DFT results

orthorhombic Cd2FeHgTe4 (space group Pmm2, No. 25) by r²SCAN => magnetic moment per atom 0.00 μB per atom
MnFe6Pt (space group Pmm2), on the lattice of MnFe6Ni by BEEF-vdW => magnetic moment per atom 2.23 μB per atom